When interstitial H in As2Se3 (C2/m) is calculated with hybrid DFT (HSE06), the dNN(H–Se) at q = +1 is 1.47 Å and the dNN(H–Se) at q = -1 is 1.50 Å.